Computed values

With DFT-r2SCAN, we obtain for Ce3PdIn11 (P4/mmm) a volume of 25.1 Å³ per atom.

With r2SCAN+U, we obtain for pyrochlore Mn2O7Y2 a gap slope with pressure of 27.3 meV/GPa, a calculated gap slope with log volume of -5.61 eV, a calculated least direct gap slope with log volume of -6.22 eV, a log moment slope with log volume of 0.63 and a hydrostatic bulk modulus of 205 GPa.

With r2SCAN+U, we obtain for MgCdCo2F8 (Cmmm) an energy above hull of 26 meV/atom and a density of 4.57 g/cm³.

Calculations on CrNiSb2 (P-3m1) with DFT-r2SCAN yield a wavelength (dip in reflectance) of 420 nm and a reflectance (dip in reflectance) of 44 %.

Calculations on AlCe2Ru2 (No. 64) with DFT-r2SCAN yield a mean Bader charge (Ce) of 1.12 e, a mean Bader charge (Ru) of -1.70 e and a mean Bader charge (Al) of 1.17 e.

Calculations on FeH10C8O12 (No. 2) with r2SCAN+U+rVV10 yield a hole mass within layers of 16 m_e, a hole density of states mass of 13 m_e, an effective density of valence states at 300 K of 1.1e+21 per cm³, a distance to the next valence band of its spin of 0.79 eV and a distance to the valence top of the other spin of 0.78 eV.

With DFT-r2SCAN, we obtain for PtSc2Zn (No. 225) a permittivity at 633 nm (ε1) of -2.5 and a permittivity at 633 nm (ε2) of 6.3.

Calculations on BaIn2Sb (No. 99) with r2SCAN+rVV10 yield a volume of 33.2 Å³ per atom.

With DFT-r2SCAN, we obtain for AuSb2Se (No. 47) a width of hyperbolic range of 0.00 eV and a mean interband ε2 from 800 to 2500 nm of 48.

With DFT-r2SCAN, we obtain for CaLaAgSi3 (Fmmm) an interband ε2 (0.5 eV) of 18, an interband ε2 (0.75 eV) of 19, an interband ε2 (1 eV) of 16, an interband ε2 (1.25 eV) of 15, an interband ε2 (1.5 eV) of 15 and an interband ε2 (2 eV) of 14.

With DFT-HSE06, we obtain for NaSc(HPO4)2 (Cc) a calculated least direct gap of 7.15 eV and a calculated band gap with spin-orbit coupling of 7.11 eV.

Calculations on Ba8Ga2Zn (No. 12) with DFT-r2SCAN yield a plasma frequency of 1.65 eV, a rms Fermi velocity of 2.50 ×10⁵ m/s, a resistivity times mean free path of 48.0 ×10⁻¹⁶ Ω m², a lowest plasma frequency of 1.43 eV, a highest plasma frequency of 1.92 eV and a resistivity times mean free path along best axis of 36.9 ×10⁻¹⁶ Ω m².

With DFT-r2SCAN, we obtain for Sc4Si3 (I-43d) a plasma frequency of 0.85 eV, a rms Fermi velocity of 2.08 ×10⁵ m/s and a resistivity times mean free path of 180 ×10⁻¹⁶ Ω m².

With DFT-r2SCAN, we obtain for Ta4NbRu (P4/mmm) a mean Bader charge (Ta) of 0.29 e, a mean Bader charge (Nb) of 0.11 e and a mean Bader charge (Ru) of -1.26 e.

With DFT-r2SCAN, we obtain for Cu2Pd5 (No. 15) a formation energy of -0.04 eV per atom.

Calculations on Fe2Ga2IrMn2Ni (No. 115) with DFT-r2SCAN yield a states at the Fermi level of 0.62 per eV per atom.

With r2SCAN with spin–orbit coupling, we obtain for Cs2TiO3 (Cmcm) a valence spin splitting of 0.00 meV, a valence spin splitting coefficient α of 0.00 eV Å, a conduction spin splitting of 0.00 meV and a conduction spin splitting coefficient α of 0.00 eV Å.

Calculations on PuAmO3 (Pnma) with DFT-r2SCAN yield a volume of 15.5 Å³ per atom.

With DFT-r2SCAN, we obtain for Sc2IrGa3 (P63/mmc) a mean Bader charge (Sc) of 1.49 e, a mean Bader charge (Ir) of -1.96 e and a mean Bader charge (Ga) of -0.34 e.

With DFT-r2SCAN, we obtain for ScPd4Cu (C2/m) a plasma frequency of 4.33 eV, a rms Fermi velocity of 5.73 ×10⁵ m/s, a resistivity times mean free path of 16.4 ×10⁻¹⁶ Ω m², a lowest plasma frequency of 3.45 eV, a highest plasma frequency of 5.06 eV and a resistivity times mean free path along best axis of 12.5 ×10⁻¹⁶ Ω m².

With r2SCAN+U, we obtain for Fe2HNaO8P2 (No. 2) a mean Bader basin volume (Na) of 9.0 Å³, a mean Bader basin volume (Fe) of 12.2 Å³, a mean Bader basin volume (H) of 1.4 Å³, a mean Bader basin volume (P) of 2.8 Å³ and a mean Bader basin volume (O) of 16.9 Å³.

With DFT-r2SCAN, we obtain for AsN2S3Sc6 (No. 12) a permittivity at 633 nm (ε1) of 3.3 and a permittivity at 633 nm (ε2) of 5.4.

Calculations on AuPdSbSn (No. 156) with DFT-r2SCAN yield a calculated band gap of 0.00 eV.

Calculations on TiTa3Mo2 (P4/mmm) with DFT-r2SCAN yield an interband ε2 (0.5 eV) of 83, an interband ε2 (0.75 eV) of 66, an interband ε2 (1 eV) of 39, an interband ε2 (1.25 eV) of 34, an interband ε2 (1.5 eV) of 24 and an interband ε2 (2 eV) of 21.

Calculations on GaY2Zn5 (No. 63) with DFT-r2SCAN yield an electrons per atom (filled shells, Ga 4p) of 3.1 and a band centre from the Fermi level (filled shells, Ga 4p) of -2.02 eV.

With DFT-r2SCAN, we obtain for Zr4Ni2S (C2/m) a quadrupole coupling size (S) of 1.89 MHz and a highest NQR line (S) of 1.07 MHz.

Calculations on Al2BaGa2 (No. 139) with DFT-r2SCAN yield a resistivity times mean free path along worst axis of 52.4 ×10⁻¹⁶ Ω m².

Calculations on La4As2PTe (P2/m) with r2SCAN+rVV10 yield a states at the Fermi level per eV per atom of its element (La 5d) of 0.40, a states at the Fermi level per eV per atom of its element (La 4f) of 0.056, a states at the Fermi level per eV per atom of its element (As 4s) of 0.001, a states at the Fermi level per eV per atom of its element (As 4p) of 0.063, a states at the Fermi level per eV per atom of its element (P 3p) of 0.065 and a states at the Fermi level per eV per atom of its element (Te 5s) of 0.001.

Calculations on Cs2RbPu3F12 (R-3m) with DFT-r2SCAN yield a nearest neighbours (Pu–F) of 2.21 Å, a nearest neighbours (Cs–F) of 2.86 Å and a nearest neighbours (Rb–F) of 3.08 Å.

Calculations on O7SbSc3 (No. 63) with DFT-r2SCAN yield a distance to the next valence band of 0.24 eV.

Calculations on beta-H2O8P2Ti with r2SCAN+rVV10 yield an electrons per atom (filled shells, O 2p) of 5.0 and a band centre from the valence band top (filled shells, O 2p) of -3.15 eV.

Calculations on Be2Cs2PbSe4 (No. 12) with r2SCAN+rVV10 shifted to the HSE06 gap yield a calculated onset above band gap of 0.61 eV, an onset of direct absorption at 10 per μm of 3.59 eV, a direct absorption at 589 nm of 0.19 per μm and an efficiency of an ideal solar cell 0.5 μm thick by direct absorption of 11.4 %.